Simulation summary

crystal & symmetry & case & theory & remark & result \\
\hline
RhBi$_{2}$(001) slab & No. 14 & 9.3 Å slab & HSE & - & work function 4.4 eV \\
ordered PbS$_{0.6}$Se$_{0.4}$ & No. 139 & - & HSE & - & ΔH$_{f}$ -0.6 eV per atom \\
Ti$_{2}$NbAl$_{9}$(001) slab & No. 71 & 11.5 Å slab & r²SCAN+rVV10+SOC & - & near-Fermi-level density of states (DOS, window half-width ≈ 0.2 eV) 0.524 states/eV per atom \\
Mo2S2SeTe & Pm & sheet, 2 layers & r²SCAN & - & directional harmonic mean hole mass ⟨1/m$_{h}$*⟩⁻¹ 3.079 mₑ \\
MnSnNi$_{6}$ & No. 225 & - & r²SCAN & - & ΔH$_{f}$ -0.1 eV per atom \\
LaTaN$_{2}$O & No. 42 & Si replacing N (6-fold site), substitution level 1/16 & GGA-PBEsol & - & substitution energy 6.0 eV \\
CsAgCdTe$_{2}$ & No. 119 & - & GGA-PBEsol & - & lowest optical phonon frequency at Γ (imaginary shown as negative) 25.86 cm-1 \\
Ca$_{2}$In$_{4}$O$_{7}$N & No. 1 & pair in the middle configuration & HSE & doubtful: it includes the strain energy of another functional's geometry & pair association energy (negative favors association) 0.064 eV \\
Mg$_{3}$Y$_{2}$Au$_{4}$ & - & (10-10)-oriented film, approximately 8 Å thick, indexed in the ordered unit cell, with Cu on the outermost Au sites & HSE12 & - & work function 3.3 eV \\
IrSn & No. 164 & - & LDA & - & near-Fermi-level density of states (DOS, window half-width ≈ 0.4 eV) 0.436 states/eV per atom \\
YCo2Ga2 & I4/mmm & (100) surface, 8.0 Å film & HSEsol & - & calculated bandgap 0.0 eV \\
Nb2MoZn & P4/mmm & Cu substituting for Zn, 25% Cu & BEEF-vdW & - & near-Fermi-level density of states (DOS, window half-width ≈ 0.4 eV) 0.619 states/eV per atom \\
Ti3InN2 & P63/mmc & neutral In vacancy, 48-atom cell, from the pure elements & r²SCAN & - & formation energy E$_{f}$ 2.0 eV \\
V$_{2}$Ni$_{13}$(010) slab & No. 2 & 11.4 Å slab & GGA-PBEsol & - & near-Fermi-level density of states (DOS, window half-width ≈ 0.2 eV) 1.423 states/eV per atom \\
AuAg4 & - & (10-11) film, about 10 Å thick ({733} on the underlying cubic axes), with Cu for the outermost Ag & GGA-PBEsol & - & work function 4.6 eV \\
RbBrCl$_{2}$ & No. 194 & neutral Br-site vacancy, 32-site supercell, all Δμ = 0 relative to the elemental phases & BEEF-vdW & doubtful: it includes the strain energy of another functional's geometry & formation energy E$_{f}$ 1.5 eV \\